Compound, System, Functional, Remark, Cartesian force constant of the bonded pair projected onto the bond axis [eV/Å²], Band composition (share of the assigned motion) [%]
saturated AlN(10-10) with one Al–NH₂ bond per topmost Al and one N–H bond per topmost N, "band of the antisymmetric C-H stretch of CH3 bonded to N (mixed with the C-H stretch of CH3 bonded to N; the lower in wavenumber of 2 such; 5 modes per cell) at the reacting site after the step N-H* + Hf(NMe2)4 → N-Hf(NMe2)3* + HNMe2, 0.9 nm² surface cell", r2SCAN+rVV10, noisy force constants; the product may have lower forms, 26.4, 80